pristine W(110), reaction ZrCp(NMe2)3 → C11H22N3Zr* + H* (by C-H scission; ZrCp(NMe2)3 = (cyclopentadienyl)tris(dimethylamido)zirconium) at a full inhibitor layer of aniline (bound by aniline → C6H6N* + ½ H2; 2.0 per nm²), 1.48 nm² periodic slab, gas held at 10 Pa
functional: transition-state theory on optB88-vdW//r2SCAN+rVV10
remark: not checked against measurements; with estimated vibrations
base-10 logarithm of the reverse rate coefficient in s⁻¹ at 250 °C: 6.2
log10 of the reactive uptake coefficient at 250 °C: -5.6

amorphous indium gallium zinc oxide with an atomic ratio of In:Ga:Zn = 1:2:1, Zn atom (neighbours O at 1.95, 1.95, 1.96 and 1.97 Å; H at 1.94 Å; nearest metal Ga at 3.07 Å; 1.94 Å from the defect) at interstitial H (charge 0; as H on metal; nearest metals Zn at 1.9 Å, Ga at 2.7 Å, Ga at 3.0 Å, Ga at 3.2 Å and Zn at 3.4 Å)
functional: LAK on r2SCAN geometries
remark: a learned potential made the glass; the structure isn't a minimum in HSE06; the isotropic part lacks core polarization; this form is never the stable one in HSE06
a_iso(⁶⁷Zn): -41.4 MHz
⁶⁷Zn hyperfine coupling Axx (smallest-magnitude principal value): -30.6 MHz
⁶⁷Zn HFC tensor principal value of intermediate magnitude: -43.0 MHz
largest-magnitude principal value of the ⁶⁷Zn hyperfine tensor: -50.4 MHz

OH-terminated amorphous InGaZnO4 (6.9 OH nm⁻²), B atom (in B2H5; bonded to 4 H and B) of reacted B2H6 (split into B2H5 (on O) and H (on Ga)), surface coverage 0.86 nm⁻²
functional: r2SCAN+rVV10
remark: one small patch, and a learned potential made the glass; the surface is metastable, as it has a lower form; other products may be lower
minimum B–H bond length: 1.19 angstrom
B-H bond length (max): 1.28 angstrom
bonded B–B distance: 1.79 angstrom
height above the topmost non-hydrogen atom of the adsorbate-free surface: 1.6 angstrom

organosilica glass (SiCOH) with Si:CH3 = 3:2 (model composition Si27C18O45H54), reaction Si-CH3 + HCl → Si-Cl + CH4 of one molecule with one Si-CH3 bond, one representative site, still adsorbate-free, r(Si–C) = 1.85 Å, first shell of attacked Si: 3 O + 1 C, of leaving C: 3 H + 1 Si, at 108°, 112° and 113° from the C–Si bond
functional: r2SCAN+rVV10
remark: the glass is a bond-switching model
Bader charge on the attacked Si atom: 3.15 e
atoms-in-molecules (AIM) net charge of the leaving carbon: -0.79 e

niobium trialuminide (I4/mmm), Nb-on-Al antisite defect (Nb(Al)), Strukturbericht D022, Wyckoff position of multiplicity 4, point symmetry -4m2
functional: r2SCAN + dilute-defect thermodynamics
remark: not checked against measurements
effective formation energy at 300 °C in the stoichiometric crystal: 2.49 eV
apparent defect formation energy at 300 °C, 0.2 at.% excess Al: 4.98 eV
apparent defect formation energy at 300 °C, 0.2 at.% excess Nb: 0.63 eV

MFM capacitor at V = 0 (film: Pca21 Hf0.5Zr0.5O2 (001), both electrodes: W (110)), 8 cation planes thick, ordered alloy, bcc W strained to fit the film, abrupt single-domain model, polarization counted from cubic fluorite, with 1/2 O removed for each outermost cation at its top interface, polarized away from the top interface
functional: LDA on r2SCAN+rVV10 geometries
remark: not checked against measurements
top-interface n-type SBH change from its stoichiometric value: -0.01 eV

adatom of scandium on the L12 Al3Sc(111) surface terminated by both aluminum and scandium, ideal bulk-truncated surface
functional: RPBE + transition-state theory with r2SCAN vibrations
remark: the same calculation in r2SCAN missed its lab check on pure metals' adatoms
log10 of the defect diffusion coefficient in cm²/s at 300 °C: -5.4
log10 surface mass diffusivity δD [cm³/s], stoichiometric crystal, 100 °C: -36.0
log10 surface mass diffusivity δD [cm³/s], stoichiometric crystal, 300 °C: -26.6
log10 surface mass diffusivity δD [cm³/s], stoichiometric crystal, 400 °C: -24.1

silicon at the symmetric [1-10] tilt boundary Σ3 (112) of fcc copper, replacing Cu, 3.19 solute atoms per nm²
functional: DFT (r2SCAN)
minimum Si-Cu distance: 2.40 angstrom
Bader partial charge on the Si solute: 0.15 e
dilation normal to the GB plane relative to the clean GB: 0.10 angstrom

an extra Zr atom in amorphous Ti42C17N41, relaxed from the largest voids, mean over sites
functional: DFT (r2SCAN)
remark: a learned potential made the glass
Bader partial charge of zirconium at rest, not at the saddle point: 2.09 e
Bader volume of Zr at its equilibrium site: 12.6 Å^3
magnetic moment of Zr at its equilibrium site: 0.0 Bohr magnetons
d_min(Zr–X) at rest, X = any neighbouring atom: 2.12 angstrom

SiH3Cl adsorbed on the clean, buckled-dimer Si(100)-p(2×2) surface, associative (non-dissociative) adsorption at 0.85 nm⁻²
functional: r2SCAN+rVV10
remark: this method missed its lab check; at best metastable, as a reacted form is lower in r2SCAN+rVV10
Ead (negative values indicate attraction to the surface): -0.48 eV

reaction Ta((CH3)3CNH)(NH)* + H* → Ta(NH)* + (CH3)3CNH2* on N-terminated ε-TaN(10-11)
functional: rev-vdW-DF2
remark: the saddle is only one stage's, and another may be higher; DFT didn't follow the whole path
tantalum-nitrogen distance in the activated complex (bond being broken): 3.31 angstrom
length of the forming N-H bond in the transition state: 1.03 angstrom
magnitude of the TS imaginary frequency with the slab atoms held fixed: 113 cm-1
net charge on the adsorbate at the saddle point (Bader partitioning): 0.52 e
ZPE correction to the forward barrier: 0.08 eV

a-GaZnO (Ga:Zn = 5:1), Ga atom (bonded to 5 O; 3.88 Å from the defect) at an O vacancy holding two H (charge +2; as one H on metal and a hydroxyl; the missing O was bonded to 2 Ga and 2 Zn; nearest metals Ga at 1.8 Å, Zn at 2.2 Å, Ga at 2.3 Å, Zn at 2.5 Å and Ga at 3.2 Å)
functional: HSE06 on r2SCAN geometries
remark: such values missed their lab check; a learned potential made the glass
⁷¹Ga quadrupole coupling constant (C_Q): 21.0 MHz

wurtzite zinc oxide (P63mc), Ga–vacancy defect pair (Ga(Zn)–V(Zn)), charge +1, spin 1, about Cs symmetry, nucleus: O with 3 Zn at 2.00 to 2.01 Å, with the most spin, mean of 2 alike
functional: PBEsol on HSE06 geometries
isotropic ¹⁷O hyperfine constant A_iso: -8.81 MHz
anisotropic ¹⁷O hyperfine coupling constant b (A∥ = a + 2b): -28.6 MHz
electric quadrupole interaction constant eQV_zz/h of O-17: -3.02 MHz
Voronoi spin population of the atom: 0.427 electrons

Si–N bond cleavage by HF together with H3O⁺ in the silicon nitride cluster model Si(NH2)3-NH2 in aqueous solution, extra explicit H2O: 3, etchant: 1 mol/L, preassociated, mechanism: associative
functional: r2SCAN-D4/SMD//B3LYP-D4
remark: this method missed its lab check; ωB97M-V's Si-N barriers are far below those from measured etch rates
overall free-energy barrier ΔG‡ (25 °C, largest climb from the reactants or any earlier minimum): 33.8 kJ/mol
common logarithm of the transition-state theory (TST) rate per bond per second with 1 molar pre-associated etchant at 25 °C: 6.9

amorphous Si3N4 with 4.3 NH2 and 4.3 NH per 100 Å² of surface, reaction C5H9O2* + H2 → tBuCOOH + H* at a full inhibitor layer of pivalic acid (bound by tBuCOOH + NH2* → C5H9O2* + NH3; 3.4 per nm²), 1.16 nm² periodic slab, gas held at 10 Pa
functional: transition-state theory on ωB97M-V//r2SCAN+rVV10
remark: r2SCAN+rVV10 missed its lab check on layers' densities and losses; its edge-sharing tetrahedra may be unusually reactive; one patch of a glass that a learned potential made; the slab has a lower form
kB T² d ln k_des/dT for the gaseous product at 250 °C: 0.94 eV
log10 of the desorption rate constant of the gaseous product in s⁻¹ at 250 °C: 8.2

Na substituting for B in free-standing single-layer h-BN
functional: hybrid DFT (HSE06)
remark: such sites, shapes and spins missed their lab check
Na–N bond length to the nearest neighbor (q = -1): 2.17 angstrom
net Bader charge of Na in the -1 charge state: 0.87 e
total spin moment, charge state -2: 0.0 Bohr magnetons
Na–N bond length to the nearest neighbor (q = -2): 2.17 angstrom
net Bader charge of Na in the -2 charge state: 0.85 e

Lu2Pt (Pnma), r2SCAN-optimized geometry with lattice parameters b < a < c
functional: PBEsol + Boltzmann transport with a constant mean free path
remark: the same calculation in r2SCAN missed its lab check; a component's sign depends on the scattering that is assumed; so anisotropic that a polycrystal's value can lie far from the mean
initial slope dρ_H/dB of the ordinary Hall resistivity for B ∥ a at 295 K (negative if electron-like): -0.561 ×10⁻¹⁰ m³/C
ordinary Hall coefficient R0 at 295 K in a weak field parallel to b (negative for electron-like carriers): -0.459 ×10⁻¹⁰ m³/C
ordinary weak-field Hall coefficient at 295 K with the field along the c axis (negative for electron-like carriers): 0.389 ×10⁻¹⁰ m³/C
low-field ordinary Hall constant at 295 K, averaged over field directions (positive if hole-like): -0.210 ×10⁻¹⁰ m³/C

gaseous V(O)Me3, name: trimethyloxovanadium
functional: binary-encounter-Bethe (BEB) theory on Hartree-Fock orbitals with an ωB97M-V threshold
remark: not checked against measurements; Hartree-Fock's electronic state may differ from DFT's
total ionisation cross section σ_ion for 100 eV electrons: 13.7 Å²
total ionisation cross section σ_ion for 200 eV electrons: 11.1 Å²
total ionisation cross section σ_ion for 500 eV electrons: 6.67 Å²
total ionisation cross section σ_ion for 1000 eV electrons: 4.08 Å²

pristine Mo(110), reaction SiMe2(NMe2)2 → SiMe2(NMe2)* + NMe2* (SiMe2(NMe2)2 = bis(dimethylamino)dimethylsilane), 1.12 nm² periodic slab, gas held at 10 Pa
functional: transition-state theory on optB88-vdW//r2SCAN+rVV10
remark: r2SCAN+rVV10 missed its lab check on sticking probabilities; crowded by its periodic images
log10[k(250 °C)/s⁻¹] for the adsorbed precursor state reacting: 12.7

free pair of neutral argon and calcium atoms, lowest-energy state found, separate α and β spatial orbitals
functional: scalar-relativistic CCSD(T)
remark: unlike r2SCAN's
2M_S at R = 0.2 Å: 0.00
2M_S at R = 0.25 Å: 0.00

clean (-111) face of ZrO2 in the monoclinic phase, surface Zr atom (bonded to 5 O, and to F of the adsorbate; 1.4 Å below the adsorbate-free surface's top heavy atom) beside reacted XeF2 (split into Xe (on Zr) and 2 × F (on Zr)), surface coverage 0.75 nm⁻²
functional: r2SCAN ΔSCF on r2SCAN+rVV10 geometries
remark: its lab check passed, but had no case like this; its calibration, in a metal, may not carry over; other products may be lower; less sure for a transition metal in a compound
Zr 3d5/2 BE (vs. E_vac of the adsorbate-free surface, one-point calibration to experiment): 186.83 eV

the reaction Al(CH3CH(CH2)CH3)2F* → Al(CH3CH(CH2)CH3)2* + F* on Al/Co-terminated CoAl(110)
functional: r2SCAN+rVV10//rev-vdW-DF2
remark: the same calculation in rev-vdW-DF2 missed its lab check; only an estimate, as no saddle converged; the slab's lower magnetic state isn't used
forward activation barrier from the adsorbed reactant: 0.43 eV
TS energy vs. gas-phase reactant: -1.81 eV

free pair of neutral neon and silver atoms, zero of energy at infinitely separated atoms, lowest electronic state obtained
functional: scalar-relativistic PBE0
remark: not checked against measurements
interaction potential at an internuclear distance of 0.5 Å: 931.1 eV
interaction potential at an internuclear distance of 0.6 Å: 519.9 eV
interaction potential at an internuclear distance of 0.7 Å: 307.8 eV
interaction potential at an internuclear distance of 0.8 Å: 190.4 eV
interaction potential at an internuclear distance of 0.9 Å: 121.3 eV
interaction potential at an internuclear distance of 1 Å: 78.55 eV

Σ51 [1-10](117) symmetrical tilt grain boundary in face-centered cubic iridium
functional: DFT (r2SCAN)
remark: not checked against measurements
work of separation of the interface: 4.74 J/m²